{"compound": "MoCr", "system": "thin film exposing the (110) face, around 10 Å in thickness", "method": "HSE06", "computed electronic band gap [eV]": 0.00}
{"compound": "Sc₂MnRh₃", "space_group": "Cmmm", "system": "(010) slab, 13.1 Å slab", "method": "HSE06", "computed electronic band gap [eV]": 0.00}
{"compound": "Ga4AlN2P3", "system": "(11-20) film, about 7 Å thick (on the ordered crystal's own axes), with Sb for the outermost P", "method": "HSE06", "computed electronic band gap [eV]": 1.92}
{"compound": "Ca₃PtAl₃Sn₂", "system": "thin film exposing the (101̄0) face, thickness: approx. 12 Å, indexing: ordered cell", "method": "HSE06", "computed electronic band gap [eV]": 0.00}
{"compound": "Y₂PTe", "space_group": "R3̄m", "system": "(112̄0) slab, 4.1 Å slab", "method": "r2SCAN+SOC", "computed electronic band gap [eV]": 0.00}
{"compound": "CdZn5Te6", "space_group": "Cm", "method": "mBJ", "computed electronic band gap [eV]": 2.24}
{"compound": "Zr2TaGe6", "space_group": "C222", "method": "HISS", "computed electronic band gap [eV]": 0.00}
{"compound": "KLiCrO₄", "space_group": "I4̄", "system": "(100) slab, 5.5 Å slab", "method": "HSE12s", "computed electronic band gap [eV]": 4.87}